Simulation summary

phonons alone in r²SCAN, at 300 K run on CaLa2Si2S2 (space group R-3m, no. 166) finished: r2SCAN electron mean free path at 300 K, including any spin-orbit correction = 9.8 nm, phonon-limited electrical resistivity at 300 K (r2SCAN, including any spin-orbit correction) = 30.68 μΩ cm
the Boltzmann equation for a metal (on r²SCAN's electron-phonon coupling, with PBEsol's spin-orbit correction) run on HfZrAl5Si (space group Imm2, no. 44) finished: r2SCAN electron mean free path at 300 K, including any spin-orbit correction = 13.7 nm, phonon contribution to the electrical resistivity at 300 K = 13.77 μΩ cm, r2SCAN square-wire resistivity ρ (w = 8 nm, T = 300 K, any SOC correction included) = 28.9 μΩ cm, Drude relaxation time at 300 K (r2SCAN, with any spin-orbit correction) = 16.7 fs, ratio of worst-direction to best-direction resistivity in r2SCAN, after any SOC correction = 1.88, electrical resistivity due to phonon scattering at 300 K in the direction of highest conductivity (r²SCAN plus any spin-orbit coupling correction) = 11.41 μΩ cm
the Boltzmann equation for a metal (on r²SCAN's electron-phonon coupling, with PBEsol's spin-orbit correction) run on Pd8Te (space group I4/mmm, no. 139) finished: r2SCAN electron mean free path at 300 K, including any spin-orbit correction = 6.2 nm, phonon-limited electrical resistivity at 300 K (r2SCAN, including any spin-orbit correction) = 20.98 μΩ cm, r2SCAN square-wire resistivity ρ (w = 8 nm, T = 300 K, any SOC correction included) = 30.8 μΩ cm, Drude relaxation time at 300 K (r2SCAN, with any spin-orbit correction) = 13.5 fs, ratio of worst-direction to best-direction resistivity in r2SCAN, after any SOC correction = 1.19, electrical resistivity due to phonon scattering at 300 K in the direction of highest conductivity (r²SCAN plus any spin-orbit coupling correction) = 18.71 μΩ cm
phonons alone in r²SCAN, at 300 K run on hcp Ag (space group P63/mmc) finished: r2SCAN electron mean free path at 300 K, including any spin-orbit correction = 45.1 nm, phonon-limited electrical resistivity at 300 K (r2SCAN, including any spin-orbit correction) = 1.95 μΩ cm